a-InGaZnO4 model prepared by cooling at 270 K/ps, Zn atom (bonded to 3 O and 1 H; to 4 O without the defect; 1.71 Å from the defect) at an O vacancy holding one H (charge +1; as H on metal; the missing O was bonded to 2 In and 2 Zn; nearest metals Zn at 1.8 Å, Zn at 1.8 Å, In at 2.6 Å, In at 2.7 Å and Ga at 2.8 Å) | LAK on r2SCAN geometries (remark: such values missed their lab check; a learned potential made the glass) | nuclear quadrupole coupling constant C_Q of ⁶⁷Zn: 36.2 MHz
amorphous In-Zn-O with In:Zn = 1:3, Zn atom (bonded to 4 O; 2.54 Å from the defect) at an O vacancy holding two H (charge +2; as one H on metal and a hydroxyl; the missing O was bonded to 2 In and 2 Zn; nearest metals Zn at 1.8 Å, Zn at 2.3 Å, In at 2.5 Å, In at 2.6 Å and Zn at 2.8 Å) | LAK on r2SCAN geometries (remark: such values missed their lab check; a learned potential made the glass) | nuclear quadrupole coupling constant C_Q of ⁶⁷Zn: 23.9 MHz
amorphous In-Ga-Zn-O (In:Ga:Zn = 1:3:2), Zn atom (bonded to 4 O; to 5 O without the defect; 2.32 Å from the defect) at an O vacancy holding one H (charge -1; as H on metal; the missing O was bonded to 1 In, 1 Ga and 2 Zn; nearest metals Zn at 1.4 Å, Ga at 1.6 Å, Zn at 2.3 Å, In at 2.4 Å and Ga at 3.4 Å) | r²SCAN (remark: such values missed their lab check; a learned potential made the glass; it may ionize in a larger cell; metals trap two of the electrons, and in HSE06 such forms are almost never as stable as charge +1) | nuclear quadrupole coupling constant C_Q of ⁶⁷Zn: 27.8 MHz | EFG asymmetry parameter η: 0.78
amorphous In-Ga-Zn-O (In:Ga:Zn = 1:1:2), Zn atom (bonded to 3 O and 2 H; to 4 O without the defect; 1.71 Å from the defect) at an O vacancy holding two H (charge 0; as two H on metals; the missing O was bonded to 1 In and 3 Zn; nearest metals Zn at 1.8 Å, In at 2.1 Å, Zn at 2.1 Å, Zn at 2.6 Å and Zn at 3.5 Å) | r²SCAN (remark: such values missed their lab check; a learned potential made the glass) | nuclear quadrupole coupling constant C_Q of ⁶⁷Zn: 37.7 MHz | EFG asymmetry parameter η: 0.59
amorphous In-Ga-Zn-O (In:Ga:Zn = 3:2:1), Zn atom (bonded to 4 O and 1 H; to 5 O without the defect; 1.93 Å from the defect) at an O vacancy holding one H (charge +1; as H on metal; the missing O was bonded to 2 In and 1 Zn; nearest metals In at 1.9 Å, Zn at 2.3 Å, In at 2.6 Å, Ga at 2.9 Å and Ga at 3.3 Å) | r²SCAN (remark: such values missed their lab check; a learned potential made the glass; includes a lasting rearrangement of the glass) | nuclear quadrupole coupling constant C_Q of ⁶⁷Zn: 23.5 MHz | EFG asymmetry parameter η: 0.70
amorphous In-Ga-Zn-O (In:Ga:Zn = 3:1:2), Zn atom (bonded to 4 O; 3.99 Å from the defect) at interstitial H (charge +1; as a hydroxyl; nearest metals In at 2.6 Å, In at 2.7 Å, In at 2.8 Å, Ga at 2.8 Å and In at 2.9 Å) | HSE06 on r2SCAN geometries (remark: such values missed their lab check; a learned potential made the glass) | nuclear quadrupole coupling constant C_Q of ⁶⁷Zn: 18.0 MHz
amorphous Ga-Zn oxide (Ga:Zn = 1:2), Zn atom (bonded to 4 O at 1.89 to 2.08 Å), defect-free, quenched sample 1 | r2SCAN with semicore states (remark: such values missed their lab check; a learned potential made the glass) | nuclear quadrupole coupling constant C_Q of ⁶⁷Zn: 17.3 MHz
amorphous In-Ga-Zn oxide (In:Ga:Zn = 4:2:3), Zn atom (neighbours O at 1.92, 1.97 and 2.04 Å; H at 1.74 Å; nearest metal Zn at 3.02 Å; 1.74 Å from the defect) at an O vacancy holding one H (charge -1; as H on metal; the missing O was bonded to 2 In and 2 Zn; nearest metals Zn at 1.8 Å, Zn at 1.9 Å, In at 2.1 Å, In at 2.5 Å and Zn at 3.6 Å) | HSE06 on r2SCAN geometries (remark: such values missed their lab check; a learned potential made the glass; it may ionize in a larger cell; metals trap two of the electrons, and in HSE06 such forms are almost never as stable as charge +1; the sign means little, as η is near 1) | nuclear quadrupole coupling constant C_Q of ⁶⁷Zn: -15.4 MHz | EFG asymmetry parameter η: 0.92
amorphous In-Ga-Zn oxide (In:Ga:Zn = 2:2:1), Zn atom (bonded to 5 O at 1.98 to 2.27 Å), defect-free, quenched sample 4 | HSE06 on r2SCAN geometries (remark: such values missed their lab check; a learned potential made the glass) | nuclear quadrupole coupling constant C_Q of ⁶⁷Zn: -17.4 MHz
amorphous In-Ga-Zn-O (In:Ga:Zn = 1:3:6), Zn atom (bonded to 4 O; 3.86 Å from the defect) at an O vacancy holding two H (charge 0; as two H on metals; the missing O was bonded to 1 Ga and 3 Zn; nearest metals Zn at 2.0 Å, Zn at 2.1 Å, Ga at 2.6 Å, Zn at 2.8 Å and Zn at 3.3 Å) | LAK on r2SCAN geometries (remark: such values missed their lab check; a learned potential made the glass; the sign means little, as η is near 1) | nuclear quadrupole coupling constant C_Q of ⁶⁷Zn: -28.8 MHz
amorphous In-Ga-Zn-O (In:Ga:Zn = 2:1:3), Zn atom (bonded to 5 O; 2.49 Å from the defect) at interstitial H (charge +1; as a hydroxyl; nearest metals In at 2.3 Å, Zn at 2.5 Å, In at 2.6 Å, Zn at 3.0 Å and In at 3.1 Å) | HSE06 on r2SCAN geometries (remark: such values missed their lab check; a learned potential made the glass) | nuclear quadrupole coupling constant C_Q of ⁶⁷Zn: -17.7 MHz
amorphous In-Ga-Zn-O (In:Ga:Zn = 10:1:1), Zn atom (bonded to 3 O; to 4 O without the defect; 3.50 Å from the defect) at interstitial H (charge -1; as H on metal; nearest metals In at 1.8 Å, In at 2.0 Å, Ga at 3.2 Å, In at 3.3 Å and Zn at 3.5 Å) | LAK on r2SCAN geometries (remark: such values missed their lab check; a learned potential made the glass; usually not the lowest form at this charge) | nuclear quadrupole coupling constant C_Q of ⁶⁷Zn: 44.3 MHz